DFT results

Formula, System, Method, Remark, Result
amorphous InGaZnO4 surface carrying 6.9 × 10¹⁴ OH/cm², "band of the bend of OH bonded to In and Zr (the lower in wavenumber of 2 such; one mode per cell) at the reacting site before the step O-ZrCl3* + H2O → O-ZrCl2(OH)* + HCl (earlier: ZrCl4 binds at O-H and loses Cl as HCl), 1.2 nm² supercell", r²SCAN+rVV10, "not checked against measurements; one small patch, and a learned potential made the glass; other bonds also changed, which the equation doesn't show", IR intensity per cell with the field normal to the surface 50 km/mol
α-cristobalite SiO2(101) with 4.9 single silanols per nm², "band of the O-H stretch of OH bonded to Si (one mode per cell) at the reacting site after the step O-H* + HfCp2Cl2 → O-Hf(C5H5)2Cl* + HCl, 1.6 nm² cell", DFT-PBEsol, "not checked against measurements; the product may have lower forms; rough, from few k-points", sum of the two in-plane components of the infrared intensity per cell 150 km/mol
pristine Ru(0001) slab, "band of the antisymmetric deformation of CH3 bonded to C (2 modes per cell) at the reacting site before the step Et* → CH2=CH2* + H* (earlier: Et is adsorbed alone), 1.0 nm² supercell", r²SCAN+rVV10, not checked against measurements, IR intensity per cell with the field normal to the surface 1.7 km/mol
Cl-covered Si(001)-2×1, "band of the Ge-Si stretch of Si bonded to three Cl and Ge (mixed with the symmetric Si-Cl stretch of Cl bonded to Si; skeletal bend at Si bonded to three Cl and Ge; one mode per cell) at the reacting site after the step SiCl2(g) + Cl* → SiCl3* (at a surface Ge atom next to Ge), 2.4 nm² cell", r²SCAN+rVV10, not checked against measurements; the product may have lower forms, IR intensity per cell with the field normal to the surface 0.6 km/mol